First-principles data

We ran HSEsol on copper bismuth sulfide (CuBiS2) (space group Fdd2) and found that its calculated electronic band gap is 0.9 eV. Experiment gives CuBiS2 (Pnma) a band gap of 1.65 eV (approximate value).

We ran SevenNet-0 (machine-learned potential) on the Ba-Mg-Au compound Ba3Mg4Au4 (space group Immm) and found that its volume per atom is 28 Å³/atom.

We ran HSE06 on the Fe-Pt-Pd-Ni compound Fe2PtPdNi2 (space group P4/mmm) and found that its magnetization M is 1.5 μB/atom.

When a (110)-oriented surface of Ca-La-Y compound Ca2LaY (space group P4mm) (10.5 Å film) is calculated with HSE12s+SOC, the density of states N(E) averaged over approximately EF ± 0.2 eV is 1.170 states/eV per atom.

We ran GAM on the Sc-Zr-Ni compound ScZrNi2 (space group Fm-3m) (remark: without LO-TO splitting) and found that its highest Γ-point phonon frequency is 255 cm⁻¹.

When a freestanding sheet of tellurium disulfide (space group C2) (1 layer) is calculated with rev-vdW-DF2 (remark: doubtful: it relaxed to a cell whose proportions differ from the given one's by over 8%), the E_vac − E_CBM is 4.1 eV.

When a neutral cobalt vacancy defect (9-fold site) in hafnium cobalt silicide (Hf2Co12Si7) (space group P-6) (42-atom cell, from the pure elements) is calculated with optPBE-vdW (remark: doubtful: it includes the strain energy of another functional's geometry), the ΔEf is 1.9 eV.

When a (110)-oriented surface of Mo-Co-Al compound MoCo3Al2 (space group P4/mmm) (9.7 Å film) is calculated with HSE06, the calculated electronic band gap is 0.0 eV.

We ran PBEsol+DMFT on vanadium at the manganese position in manganese gallium germanide (MnGaGe) (space group P4/nmm) (1 in 8) and found that its max. long-lived d moment (PM state) is 2.072 Bohr magnetons and its largest instantaneous d-shell magnetic moment is 2.656 Bohr magnetons.

We ran optPBE-vdW on the (010) surface of In3PSb2 (space group Cm) (13.4 Å film) and found that its ionization energy is 4.8 eV.

When a (001)-oriented surface of Ti5C4O (space group Immm) (22.8 Å film) is calculated with HSEsol, the calculated electronic band gap is 0.0 eV.

We ran PBEsol on Ca substituting for Sr in infinite-layer SrCuO2 (space group P4/mmm) (1 in 8) and found that its substitutional energy is -0.2 eV.

We ran PBEsol on K7RbPd4S4Se4 (space group P1) and found that its calculated electronic band gap is 0.9 eV.

When boron at the carbon position (next to 3 Mo and 3 Ta) in tantalum molybdenum carbide (Ta3MoC2) (space group P3m1) (1 in 8) is calculated with r2SCAN, the a-axis lattice constant is 3.108 angstrom, the c lattice constant is 9.736 angstrom, the average bond length at the dopant site (6 nearest neighbors) is 2.183 angstrom and the atomic volume change ΔΩ/Ω0 is 0.535 %.

We ran HSE06 on Bi substituting for Sn in ZrSn2PtS8 (space group C2/m) (1 in 4) and found that its calculated largest Eg near the Fermi energy is 0.327 eV and its calculated ε(lowest unoccupied) − ε(highest occupied) is 0.000 eV.

When a (0001)-cut slab of titanium digermanide (about 11 Å thick, with V for the outermost Ti) is calculated with PBEsol, the density of states N(E) averaged over approximately EF ± 0.2 eV is 0.731 states/eV per atom, the electron spin polarization in an energy window around EF is 17.42 % and the max. atomic spin moment ms is 1.266 Bohr magnetons.

When ScZrRuIn (space group P4mm) is calculated with PBEsol, the G_VRH is 59.97 GPa, the Young's modulus (Voigt–Reuss–Hill average) is 153.5 GPa, the elastic constant C11 is 232.0 GPa, the elastic constant C12 is 56.11 GPa, the elastic constant C13 is 91.19 GPa and the elastic constant C33 is 130.2 GPa.

When the Au-Cu-Sn compound AuCu2Sn4 (space group R-3m) is calculated with optB88-vdW, the density of states N(E) averaged over approximately EF ± 0.2 eV is 0.406 states/eV per atom.

We ran r2SCAN on Ca4Co4SiGeN2 (space group C2/m) and found that its formation enthalpy is -0.6 eV per atom.

When a (001)-oriented surface of strontium monofluorophosphate (space group P2_1/c) (3.4 Å film) is calculated with HSE06, the ionization energy is 7.6 eV.

When barium platinate (space group P6_3mc) is calculated with PBEsol, the bulk modulus B0 is 70 GPa.

When a neutral palladium vacancy defect (site 2 of 7) in Pt-Pd-Bi compound PtPd14Bi (space group Amm2) (32-atom cell) is calculated with r2SCAN, the mean outward displacement of first-shell atoms from the defect site is -0.045 angstrom and the maximum host-atom displacement is 0.072 angstrom.

When VRuIrGa (space group F-43m) is calculated with MACE-MPA-0 (machine-learned potential), the polycrystalline longitudinal elastic wave velocity vl is 5.268 km s⁻¹, the polycrystalline shear wave velocity is 2.502 km s⁻¹ and the Debye temperature (elastic) is 350.0 K.

We ran r²SCAN+rVV10 on a (100)-oriented surface of Mg-Pd-Sn compound Mg8Pd2Sn3 (space group Cmmm) (8.7 Å film) and found that its electron work function is 4.0 eV.

We ran r2SCAN on Mn substituting for Ti (site 5 of 5) in HfTi5C2N4 (space group Pmm2) (1 in 20) (remark: doubtful) and found that its density of states N(E) averaged over approximately EF ± 0.4 eV is 0.325 states/eV per atom, its total spin magnetic moment of the cell is 4.354 Bohr magnetons and its max. atomic spin moment ms is 4.003 Bohr magnetons.

When a (101)-oriented surface of Ti-Au compound TiAu4 (space group I4/m) (16.9 Å film) is calculated with PBEsol, the electron work function is 5.1 eV.

When a (10-10) film of Zr2CoGa3 (about 9 Å thick (on the ordered crystal's own axes), with Al for the outermost Ga) is calculated with HSE06, the density of states N(E) averaged over approximately EF ± 0.2 eV is 0.589 states/eV per atom.

When a (100)-oriented surface of Ag2Te2Se (space group C2/m) (13.8 Å film) is calculated with HSE06, the density of states N(E) averaged over approximately EF ± 0.2 eV is 0.317 states/eV per atom.

We ran PBEsol on Nb5S2 (space group I4/mmm) and found that its bulk modulus B0 is 138 GPa.

When a (100)-oriented surface of Ag2GeSTe2 (space group Cmc2_1) (19.5 Å film) is calculated with HSEsol, the E_vac − E_CBM is 4.4 eV.

When ScPoBr (space group Pmmn) is calculated with PET-MAD-S 1.6+D3(BJ) (machine-learned potential), the wavenumber of the lowest-lying optical phonon at the Brillouin zone centre (negative if imaginary) is 41.98 cm⁻¹.

When Cl substituting for S (site 1 of 4) in TiMo3S4Se4 (space group P3m1) (1 in 16) is calculated with rVV10, the substitutional energy is 0.9 eV.